Simulation summary

With the study of adsorption in HSE06 (starting from r²SCAN's structures), we obtain for the (310) surface of YZr4N4 in I4/m, tetragonal an adsorption energy of O by HSE06 of -3.06 eV.
Calculations on Fe3Pt4Ag in P4/mmm with r²SCAN yield a bulk modulus of 209 GPa.
Calculations on interstitial Cu in Cu2GeO3 in Cc, monoclinic with r²SCAN, against HSE06's band edges yield a defect's donor level, below the conduction-band bottom of 0.09 eV, a defect's acceptor level, above the valence-band top of 1.47 eV and a defect's deepest level, from the nearer band edge of 0.09 eV.
Calculations on PdBe8Sn3Si4As16 in I-4, tetragonal with r²SCAN yield a volume of 20 Å³/atom.
Calculations on NiBeP in Pnma, orthorhombic (non-spin-polarized) with r²SCAN yield a formation energy of -0.3 eV/atom.
With r²SCAN, we obtain for Rb2Zn2O3 in C2/m, monoclinic a volume of 16 Å³/atom.
With r²SCANh, we obtain for Mg7Zn4SnO12 in P3m1, trigonal a magnetic moment of 0.0 μB/atom.
With r²SCAN, we obtain for the (110) surface of alpha-Mg2C3 a surface energy of 1.0 J/m2.
Calculations on Cs16Ag7Nd8MgBr48 in Fm-3m, cubic with HSEsol (remark: 4f moments left out) yield a magnetic moment of 0.0 μB/atom.
Calculations on ZnIn2GeN4 in Pc, monoclinic with HSE06 yield a calculated band gap of 1.6 eV.
With r²SCAN, we obtain for the (11-21) surface of La2Si3O9 in P6_3/m, hexagonal a surface energy of 1.0 J/m2.
Calculations on Ti2Ni3Be in P6_3/mmc, hexagonal with r²SCAN, from the Fermi surface yield a mean plasma frequency of 3.61 eV.
With r²SCAN+DMFT on the frontier bands at 600 K, paramagnetic, we obtain for MgMo2O4 in Fd-3m (bands: r2scan, kelvin: 600) a paramagnet's gap by DMFT on the frontier bands of 2.5 eV and a paramagnet's lasting local moment along one axis by DMFT on the frontier bands of 2.9 μB.
Calculations on ScWSi in Pnma, orthorhombic with r²SCAN yield a formation energy of -0.6 eV/atom.
With r²SCAN, we obtain for ThRu3Si2 in P6/mmm a shear modulus of 98 GPa and a Young's modulus of 254 GPa.
Calculations on KZr5Te10 in P-1 with r²SCAN+rVV10 yield a magnetic moment of 0.0 μB/atom.